Simulation summary

Compound; Symmetry; Theory; Remark; Magnetic moment per atom [μ_B/atom]
Lu6Ge4O17; P2/c, monoclinic; hybrid DFT (HSE06); -; 0.0
tetragonal lead bismuth niobate; -; r2SCAN+rVV10; -; 0.0
Ta3N5; Cmcm; HSE06+D3; -; 0.0
MoHf2Ge2; P4/mbm, tetragonal; DFT (r2SCAN); -; 0.0
Ni2Sc3Si3; Cmcm, orthorhombic; DFT (r2SCAN); -; 0.0
Cu2GeTeSe2; Cmc21, orthorhombic; HSE06+D3; -; 0.0
Cu6Mn9O20; Cm; r2SCAN+U; -; 0.8
cubic dipotassium hexafluoromanganate; -; DFT (r2SCAN); -; 0.0
Heusler ZnCo2Ge; -; DFT (r2SCAN); -; 0.0
ThTlF5; P21/c, monoclinic; r2SCAN+rVV10; -; 0.0
sinhalite (AlMgBO4); -; DFT (r2SCAN); -; 0.0
Ga2AgAsSe2; I-4m2, tetragonal; hybrid DFT (HSE06); -; 0.0
Ru3W; P63/mmc, hexagonal; vdW-DF-cx; -; 0.0
Sc2CBr2; R-3m; HSE06+D3; -; 0.0
Pd2NbTe3; P21/m, monoclinic; r2SCAN+rVV10; -; 0.0
InRuO4; P21/c; DFT (r2SCAN); -; 0.0
ZrLuN2; R-3m, rhombohedral; DFT (r2SCAN); -; 0.0
In2TeSe; P-6m2, hexagonal; DFT (r2SCAN); -; 0.0
Pd6SnBi2; Pnma; r2SCAN+rVV10; -; 0.0
Tb5AsSe5; C2/m, monoclinic; DFT (r2SCAN); 4f moments left out; 0.0
Zn4CdSe4S; I-4, tetragonal; DFT (r2SCAN); -; 0.0
CaPtP; P-6m2; DFT (r2SCAN); -; 0.0
Ba3Sn2O7; I4/mmm; r2SCAN+rVV10; -; 0.0
vacancy-ordered double perovskite Cs2WCl6; Fm-3m; r2SCAN+rVV10; the magnetic order is undecided; 0.0